First-principles data

We ran r²SCAN+U on La3Co2NbO9 (P21/c) (temperature: 300) and found that its four-phonon contribution to the total scattering rate of heat-carrying phonons at 300 K (BTE, r2SCAN+U) is 4.0 % and its Λ_50 (r2SCAN+U phonon BTE, 300 K) is 26.7 nm.
When hexagonal Os2Th (P63/mmc) is calculated with DFT-r2SCAN, the shear modulus is 33 GPa and the Young's modulus is 95 GPa.
We ran DFT-r2SCAN on the (111) surface of Bi2CdSe4 (Fd-3m) and found that its γ_surf is 0.3 J m⁻².
We ran PBEsol, with HSE06's band energies on tetragonal TaAuCu2Te4 (P-42m) (carriers: holes) and found that its full-matrix-element hole mobility along the axis where it is largest is 840 cm2/V·s, its in-plane hole mobility (ab plane of a tetragonal, trigonal or hexagonal crystal) is 690 cm2/V·s, its μ_p ∥ c (uniaxial crystal) is 840 cm2/V·s, its p-type weighted mobility μ_p(m_d*/m_0)^(3/2) is 160 cm2/V·s, its hole transport relaxation time τ_h is 160 fs and its abs(S) at n_h = 10¹⁸ cm⁻³ (same model) is 350 uV/K.
When hexagonal NF3 (P63mc) is calculated with r²SCAN+rVV10, the V/N is 14 Å^3/atom.
We ran DFT-r2SCAN on Sc3InO6 (Ibca) and found that its incompressibility is 178 GPa.
When tetragonal MgS (P42/mnm) (temperature: 300) is calculated with Boltzmann equation in r²SCAN, the average lattice thermal conductivity at 300 K from the Boltzmann transport equation with r2SCAN is 20.83 W/(m·K), the lattice thermal conductivity along the least conductive direction at 300 K (r2SCAN) is 18.3 W/(m·K), the lattice thermal conductivity anisotropy ratio κ_max/κ_min at 300 K (BTE, r2SCAN) is 1.42, the average phonon linewidth-to-frequency ratio at 300 K from the Boltzmann transport equation with r2SCAN is 0.90 % and the coherence fraction κ_C/(κ_P + κ_C) at 300 K from r2SCAN BTE calculations is 0.77 %.
We ran DFT-r2SCAN on trigonal TaTi2Mg6O5N4 (P-3m1) and found that its reflectance contrast between polarisations at 555 nm is 64 points.
When rhombohedral Sb8Se3 (R-3m) is calculated with r²SCAN+D4, with independent particles, the extinction coefficient k of the film at 248 nm is 2.42 and the refractive index n of the film at 248 nm is 1.03.
We ran DFT-r2SCAN on cubic SnCs8Sb4 (Fd-3m) and found that its net magnetic moment μ is 0.0 μ_B/atom.
We ran DFT-r2SCAN on CaB2C14 (Imm2) and found that its V/N is 11 Å^3/atom.
We ran strained cells' levels (r²SCAN, without spin-orbit coupling) on K2SnSbCl (P3m1) (temperature: 300, bands: hse06, carriers: electrons, doping: 19) and found that its electron deformation potential is 4.0 eV.